When a (11-20)-oriented Ti2V4W3 surface (P-3m1, trigonal) (8.7 Å film) is calculated with HSEsol, the calculated band gap is 0.00 eV.

We ran r²SCAN on Ag8SbAsP (C2, monoclinic) and found that its density ρ is 8.526 g/cm3, its average nearest-neighbor distance is 2.623 Å, its length of lattice vector a is 8.057 Å, its unit cell dimension b is 11.41 Å, its lattice constant c is 4.654 Å and its lattice parameter β (conventional cell) is 96.97 degrees.

When Ni-site Pt (Pt_Ni) (site 1 of 2) in Ni6CuGe (P-6m2, hexagonal) (1 in 18) is calculated with PBEsol, the length of lattice vector a is 5.012 Å, the lattice constant c is 4.067 Å, the avg. dopant–NN distance (12 neighbors) is 2.547 Å and the per-atom volume change ΔV/V0 is 2.254 %.

When neutral Sn on the Ca site (Sn_Ca) in CaZn2Sn2 (P4/nmm, tetragonal) (30-atom cell) is calculated with PBEsol, the N(E) within ~0.4 eV of EF is 0.274 states/eV per atom.

When ZnIr2Sn2 (P-3m1, trigonal) is calculated with PET-MAD-S 1.6 (machine-learned potential), the cell volume per atom is 18.0 Å3/atom.

We ran rVV10 on Sn-site Al (Al_Sn) (next to 2 S and 4 Se) in Ti2Sn3S4Se6 (P1, triclinic) (1 in 6) and found that its length of lattice vector a is 3.698 Å, its unit cell dimension b is 8.860 Å, its lattice constant c is 11.40 Å, its avg. dopant–NN distance (6 neighbors) is 2.574 Å and its per-atom volume change ΔV/V0 is -2.656 %.

When a (110)-oriented PtNi5 surface (P4/mmm, tetragonal) (5.5 Å film) is calculated with optPBE-vdW, the N(E) within ~0.2 eV of EF is 1.761 states/eV per atom, the spin polarization near the Fermi level is -60.38 % and the maximum spin magnetic moment on a single atom is 0.720 μB.

We ran PBEsol on the (010) surface of InAl2N3 (Imm2) (14.6 Å film) and found that its CBM depth below vacuum is 4.36 eV.

When a (0001)-oriented Fe3Si surface (P63/mmc, hexagonal) (8.1 Å film) is calculated with PBEsol+DMFT, the largest lasting magnetic moment of any d shell in the paramagnetic regime is 1.513 μB, the highest instantaneous on-site magnetic moment of the d electrons is 2.205 μB and the effective mass enhancement is 3.128.

We ran PBEsol on LaYAgAl (P4mm, tetragonal) and found that its lowest ω_opt(Γ) (< 0 if imaginary) is 77.38 cm⁻¹.

We ran r²SCAN+rVV10 on Y-site In (In_Y) (17-fold site) in YSi3 (I4/mmm, tetragonal) (1 in 8) (remark: doubtful) and found that its substitution energy is 3.29 eV.

We ran LDA on B2 NiAl (Pm-3m, cubic) and found that its N(E) within ~0.4 eV of EF is 0.435 states/eV per atom.

We ran r²SCAN on Si-site P (P_Si) in GeSiCSn (Pmc21, orthorhombic) (1 in 8) and found that its substitution energy is 0.88 eV.

When InSn (I41/amd, tetragonal) is calculated with PBEsol, the formation energy per atom is -0.01 eV per atom.

When CsHSe (P21/m, monoclinic) is calculated with MACE-MPA-0 (machine-learned potential), the cell volume per atom is 32.9 Å3/atom.

We ran TM on InGaS2Se (Cm, monoclinic) (remark: doubtful: it includes the strain energy of another functional's geometry) and found that its formation energy per atom is -0.61 eV per atom.